Computed values

Formula, Space group, System, Functional, Magnetic moment per atom [μB per atom]
Am, I4/mmm, -, PBEsol+SOC, 0.00
ScInGaTiO6, R3, -, DFT (r2SCAN), 0.10
ScFeO₃, R-3c, -, SCAN+rVV10, 1.00
Pd₂NiIn, P4/mmm, at the lattice parameters of Pd₂AuIn, r2SCAN+SOC, 0.19